Simulation summary

YLiTeSe (R3m, no. 160) by r²SCAN -> ρ 4.828 g/cm3, average nearest-neighbor distance ⟨d_NN⟩ 2.917 angstrom, cell parameter a 4.204 angstrom, unit-cell edge length c 20.38 angstrom, average distance from the Te site to its 6 nearest neighbors 3.023 angstrom
AlB3Sb3As (Pm, no. 6) by r²SCAN -> average distance from B to its 4 nearest neighbors 2.280 angstrom
Ar (Pm-3n, no. 223) by HSE06+BSE -> binding energy E_b of the lowest-energy direct exciton 2.551 eV, photon energy of the first optically allowed exciton resonance 7.407 eV, BSE refractive index at 589 nm 1.353; vs experiment: Ar (fcc, Fm-3m): exciton binding energy = 2.36 eV (Wannier series Rydberg from n>1 states; n=1 exciton deviates, exciton series spectra); Ar (solid, Fm-3m): refractive index = 1.29 (20 K)
ordered NaBr0.75I0.25 (Pm-3m, no. 221) by r2SCAN+SOC -> V/N 28.4 Å^3/atom
rock-salt CdS (Fm-3m), +1.5% uniaxial strain along [001] by HSE -> theoretical E_g^dir 2.661 eV, energy relative to the unstrained structure 1.340 meV/atom, uniaxial stress (tension positive) 1.380 GPa; vs experiment: unstrained CdS (wurtzite, P63mc): band gap = 2.53 eV (300 K)
Sr2AsI (R-3m, no. 166), +3% uniaxial strain along [1-100] by GW (G0W0@r2SCAN) -> theoretical E_g^dir 2.772 eV
SnCuHf (P63mc, no. 186) by r2SCAN+SOC -> electronic DOS in a window of about ±0.2 eV centered on the Fermi energy 0.351 states/eV per atom
SnGe3S8 (C2/m), on the lattice of SnPt3S8 by r2SCAN+D3(BJ) -> theoretical band gap E_g 0.34 eV
stannite-type SnCdCu2Te4, +1.6% uniaxial strain along [001] by HSE -> theoretical band gap E_g 0.71 eV
Tl2Al2TeSe3 (P3m1, no. 156) by HSE -> bulk modulus K 47 GPa
Lu3H3I2ClBr3 (Cm, no. 8) by rVV10 (remark: without LO-TO splitting) -> highest-frequency Γ mode without LO–TO splitting 1122 cm⁻¹
Ag2SiTe3 (Cmc21, no. 36) by PET-OMat-S (machine-learned potential) (remark: without LO-TO splitting) -> highest-frequency Γ mode without LO–TO splitting 348 cm⁻¹